Computed values

Q: What does PBE give for ScAlPb$_4$Nb$_2$O$_{12}$ (Amm2, #38)?
A: The highest zone-centre vibration of the computed cell is 853.0 cm⁻¹.

Q: What does PET-OMat-S (machine-learned potential) give for Sc$_3$TiN$_4$ (Pm-3m, #221)?
A: The formation energy is -1.90 eV/atom.

Task: estimate the PW91 result for As$_2$CrO$_6$ (P-31m, #162).
Answer: magnetic moment 0.43 μB/atom

In the lab, Ga (orthorhombic, Cmce) shows a work function of 4.2 eV.
Q: What does LDA give for alpha-gallium (010) (thickness t = 15.3 Å)?
A: The work function is 4.71 eV.